Computed values

In₃GaAs₃Sb in Amm2, #38, neutral indium vacancy (next to 4 As), 32-atom supercell, referenced to the pure elements by LDA (remark: doubtful: it includes the strain energy of another functional's geometry) → formation energy 3.5 eV
Ta₃NbC₂N₂ in P6̄m2, #187, neutral antisite tantalum on the niobium sublattice, 32-atom supercell, referenced to the pure elements by PBEsol → formation energy -0.1 eV
TiSnSSe3, neutral Sn-on-Se antisite (site 4 of 6) in a sheet, 36-atom cell, from the pure elements by r2SCAN → formation energy 1.2 eV
PtPd₁₄Bi in Amm2, #38, neutral palladium vacancy (site 6 of 7), 32-atom supercell, referenced to the pure elements by MACE-MPA-0 (machine-learned potential) → formation energy 0.7 eV